DFT results

Task: estimate the r²SCAN result for Hg3SeTe2 (I-4m2, no. 119) (-1.5% strain applied along the [100] axis).
Answer: computed energy gap 0.00 eV

Task: estimate the r2SCAN+rVV10 result for MnCo2Sn3 (Cmmm).
Answer: electronic density of states near the Fermi level (within about 0.2 eV) 0.582 states/eV per atom, electron spin polarization in an energy window around E_F -2.81 % and largest local spin magnetic moment μ_spin 3.380 μ_B

Q: What does HSE give for Hg2SSe (I41/amd, no. 141) (under 2 GPa pressure)?
A: The volume per atom is 21.6 Å3/atom.

Task: estimate the GGA-PBEsol result for AsIn4P2Sb (P3m1, no. 156) ((0001) biaxial strain, ε = -3%) (remark: without LO-TO splitting).
Answer: highest phonon wavenumber at q = 0 (without LO–TO splitting) 322 cm⁻¹

Q: What does TM give for K2Te2Zn (Ibam, no. 72)?
A: The volume per atom is 34.3 Å3/atom.

Task: estimate the GGA-PBEsol result for GeLaNPd (P4/nmm, no. 129).
Answer: ρ(300 K) 35.6 uOhm cm

Q: What does WC give for BaCa2Bi2 (P-3m1)?
A: The hole effective mass (harmonic mean over directions) is 0.308 mₑ.

Task: estimate the AM05 result for Ni2PdSn (P4/mmm, no. 123).
Answer: average Fermi velocity 1.588 10⁵ m/s

Q: What does PBEsol on HSE06 bands + SOC give for Al3NAs2 (I-4m2) (+1.5% uniaxial strain along [110])?
A: The spherically averaged electron mobility μ_n (300 K) is 1350 cm²/(V s), the electron mobility parallel to the applied stress at 300 K is 1093 cm²/(V s), the average μ_e perpendicular to the stress direction at T = 300 K is 1479 cm²/(V s), the μ_h (300 K, directional average) is 251.5 cm²/(V s), the μ_h along the stress axis at 300 K is 275.5 cm²/(V s) and the 300 K mobility of holes averaged over directions perpendicular to the stress is 239.6 cm²/(V s).

Task: estimate the r²SCAN result for Al2Cu2S3Se (C2, no. 5) (+2% strain applied along the [010] axis) (remark: without LO-TO splitting).
Answer: highest phonon wavenumber at q = 0 (without LO–TO splitting) 432 cm⁻¹

Task: estimate the PBEsol+DMFT result for CaNiGa6 (P4/mmm).
Answer: max. long-lived d moment (PM state) 0.031 μ_B, largest instantaneous d-shell magnetic moment 0.958 μ_B and quasiparticle mass enhancement 1.031

Q: What does LDA give for AlCuSe4Sn (I-4, no. 82) ((001) biaxial strain, ε = +2%)?
A: The computed energy gap is 0.45 eV.
In the lab, unstrained AlCuSe4Sn (tetragonal) shows a band gap of 1.9 eV.